{"compound": "Sn₂GeC", "space_group": "Cm", "method": "PET-MAD-S 1.6 (machine-learned potential)", "lowest optical phonon at the zone centre (negative if imaginary) [cm⁻¹]": -216.6}
{"compound": "CdZnO₂", "space_group": "P3m1", "system": "+0.75% (0001) biaxial strain", "method": "LDA", "lowest optical phonon at the zone centre (negative if imaginary) [cm⁻¹]": 47.97}